{"compound": "chlorine substituting for oxygen in amorphous gallium zinc oxide with Ga:Zn = 2:1", "system": "at an O site with original Ga–O bonds of 1.85 and 2.03 Å and Zn–O bonds of 2.12 and 2.15 Å, E_F at the CBM, referenced to ½Cl2 and ½O2", "method": "hybrid DFT (HSE06)", "remark": "a learned potential made the glass; not checked against measurements; one site in one model", "formation energy in charge state +1 [eV]": 2.00, "formation energy in charge state -1 [eV]": 2.77}
{"compound": "interstitial H near the interfaces of the ZrO2/SiO2 stack on Si(001)", "system": "6.5 Å into the Si from interface 1, the upper (001) face of Si against SiO2, bonded to 2 Si at charge +1, bonded to 1 Si at charge -1, Fermi level at the VBM of Si, against H2 molecules", "method": "HISS", "remark": "one site in one model; its depth differs with its charge; not checked against measurements", "defect formation energy in charge state +1 [eV]": 0.65}
{"compound": "BO on Si-terminated MnP-type RhSi(011), axes b < a < c", "method": "r²SCAN+rVV10//rev-vdW-DF2", "remark": "the same calculation in rev-vdW-DF2 missed its lab check", "formation energy relative to BH3(g), H2O(g) and H2(g) [eV]": -2.10}
{"compound": "interstitial molecular O2 in amorphous In-Ga-Zn-O with In:Ga:Zn of 1:2:1", "system": "at a void-edge site hosting molecular O2 (S = 1) at q = 0, neither O coordinated to a metal, E_F = E_C, O2 gas reference", "method": "HSE06 (relaxed in HSE06)", "remark": "a learned potential made the glass; not checked against measurements, and a related check on crystals missed; without dispersion; one site in one model", "formation energy in charge state 0 [eV]": 1.03, "formation energy in charge state -1 [eV]": 0.22, "formation energy in charge state -2 [eV]": -0.22}
{"compound": "interstitial H near the interfaces of the HfO2/SiO2 stack on Si(001)", "system": "0.7 Å into the Si from interface 1, the upper (001) face of Si against SiO2, bonded to 2 Si at charge +1, bonded to 1 Si at charge -1, Fermi level at the VBM of Si, against H2 molecules", "method": "HISS", "remark": "one site in one model; not checked against measurements", "defect formation energy in charge state +1 [eV]": 0.23, "defect formation energy in charge state 0 [eV]": 1.35, "defect formation energy in charge state -1 [eV]": 2.53}
{"compound": "atomic O adsorbed on Si-terminated CoSi2(111) precovered with 3.6 CO per nm²", "system": "1.12 nm² cell", "method": "RPBE//rev-vdW-DF2", "remark": "the same calculation in rev-vdW-DF2 missed its lab check on clean surfaces", "formation energy relative to H2O(g) and H2(g) [eV]": 0.25, "change in adsorption energy relative to the clean surface (positive = weaker binding) [eV]": 0.06}
{"compound": "CHNH2 adsorbed on the Ru (10-11) facet", "method": "optB88-vdW//rev-vdW-DF2", "remark": "the same calculation in rev-vdW-DF2 missed its lab check", "formation energy relative to CH4(g), NH3(g) and H2(g) [eV]": 0.28}
{"compound": "one F atom replacing one O atom in amorphous In-Ga-Zn oxide (In:Ga:Zn atomic ratio 3:1:1)", "system": "at an O site with original In–O bond lengths of 2.06, 2.06 and 2.17 Å, E_F at the CBM, referenced to ½F2 and ½O2", "method": "HSE06 (relaxed in HSE06)", "remark": "a learned potential made the glass; not checked against measurements; one site in one model", "formation energy in charge state -1 [eV]": -0.58}
{"compound": "CCHCH(O)CHCHCH ring adsorbed on Ir(111)", "method": "optB88-vdW//rev-vdW-DF2", "remark": "the same calculation in rev-vdW-DF2 missed its lab check", "formation energy relative to H2O(g), CH4(g) and H2(g) [eV]": 6.18}
{"compound": "CH2CNHC adsorbed on the Co (0001) facet", "method": "rev-vdW-DF2", "remark": "this method missed its lab check", "formation energy relative to CH4(g), NH3(g) and H2(g) [eV]": 4.13}
{"compound": "NiO(acac) adsorbed on Ni(111)", "system": "acac: acetylacetonate", "method": "rev-vdW-DF2", "remark": "this method missed its lab check", "formation energy referenced to solid Ni and gas-phase CH4, H2O and H2 [eV]": 4.87}
{"compound": "interstitial O in amorphous In-Ga-Zn oxide (In:Ga:Zn = 4:2:3)", "system": "at a site where it rests at charge 0 as a peroxide ion, with O bonded to In at 2.12 Å, In at 2.20 Å, In at 2.55 Å, and O bonded to Zn at 1.94 Å, In at 2.18 Å, Ga at 2.23 Å, Fermi level at the conduction band minimum, against ½O2", "method": "HSE06 (relaxed in HSE06)", "remark": "a learned potential made the glass; not checked against measurements, and a related check on crystals missed; one site in one model", "formation energy in charge state 0 [eV]": 0.85}